{"compound": "iron(II) disulfide", "space_group": "Pnnm", "system": "in the unit cell of FeSe2", "method": "PBEsol", "remark": "doubtful", "orientationally averaged effective hole mass (harmonic average) [m0]": 1.732}
{"compound": "lanthanum scandate", "space_group": "P3m1", "system": "at 8 GPa", "method": "PBEsol", "remark": "doubtful", "orientationally averaged effective hole mass (harmonic average) [m0]": 2.176}
{"compound": "SrCaSn2O6", "space_group": "Fm-3m", "method": "r2SCAN", "remark": "doubtful", "orientationally averaged effective hole mass (harmonic average) [m0]": 1.031}
{"compound": "NbScCa2O6", "space_group": "P4/mmm", "method": "PBE", "remark": "doubtful", "orientationally averaged effective hole mass (harmonic average) [m0]": 1.388}
{"compound": "ordered In0.5Al0.5Sb", "space_group": "P-4m2", "method": "mBJ", "orientationally averaged effective hole mass (harmonic average) [m0]": 0.162}
{"compound": "GaScMgO4", "space_group": "R3m", "system": "uniaxial strain ∥ [0001]: +4.5%", "method": "PBE", "remark": "doubtful", "orientationally averaged effective hole mass (harmonic average) [m0]": 2.756}
{"compound": "ordered LaGa0.5Al0.5O3", "space_group": "R-3", "method": "r2SCAN+rVV10", "remark": "doubtful", "orientationally averaged effective hole mass (harmonic average) [m0]": 1.655}
{"compound": "ScYAl2O6", "space_group": "P4/mmm", "method": "r2SCAN", "orientationally averaged effective hole mass (harmonic average) [m0]": 0.713}
{"compound": "GaIn3O6", "space_group": "Pm", "method": "mBJ", "remark": "doubtful", "orientationally averaged effective hole mass (harmonic average) [m0]": 2.012}
{"compound": "MoGa2O6", "space_group": "P4_2/mnm", "method": "PBE", "orientationally averaged effective hole mass (harmonic average) [m0]": 1.782, "GH [GPa]": 89.16, "polycrystalline Young's modulus (Hill) [GPa]": 230.7, "second-order elastic constant C11 [GPa]": 240.7, "second-order elastic constant C12 [GPa]": 155.8}
{"compound": "AlInSc5N7", "space_group": "Cm", "system": "biaxially strained by -2.4% in the (001) plane, cell otherwise fixed", "method": "PBEsol", "orientationally averaged effective hole mass (harmonic average) [m0]": 0.550, "energy relative to the unstrained structure [meV per atom]": 22.41, "mean in-plane normal stress in the tension-positive convention [GPa]": -14.03}
{"compound": "ordered In1.5Ga0.5S3", "space_group": "R3", "method": "PBE+D3(BJ)", "orientationally averaged effective hole mass (harmonic average) [m0]": 0.681}